Q: What does r2SCAN give for Li₂BaCd₂Si₂ (space group C2/m, no. 12)?
A: The average DOS within approximately ±0.4 eV of the Fermi level is 0.218 states/eV per atom.

Task: estimate the TM result for Hg substituting for Al in MgAu8Al2 (space group P-1) (1 in 6).
Answer: average DOS within approximately ±0.4 eV of the Fermi level 0.256 states/eV per atom

Task: estimate the LDA result for a neutral W-on-Se antisite (site 6 of 6) in a sheet of PdZrWSe6 (27-atom cell).
Answer: average DOS within approximately ±0.4 eV of the Fermi level 0.343 states/eV per atom

Q: What does SG4 give for PtAu₁₅ (space group P6̄m2, no. 187)?
A: The average DOS within approximately ±0.4 eV of the Fermi level is 0.336 states/eV per atom.